Computed values

| formula | symmetry | case | method | shortest Ni–P bond length, q = 0 [angstrom] | magnitude of the Ni displacement from its lattice site for defect charge 0 [angstrom] | shortest Ni–P bond length, q = -1 [angstrom] | magnitude of the Ni displacement from its lattice site for defect charge -1 [angstrom] | shortest Ni–P bond length, q = -2 [angstrom] | magnitude of the Ni displacement from its lattice site for defect charge -2 [angstrom] |
|---|---|---|---|---|---|---|---|---|---|
| InAl3P4 | P-43m | Ni on Al's site, an ordered alloy | DFT-HSE06 | 2.30 | 0.01 | 2.34 | 0.12 | 2.33 | 0.01 |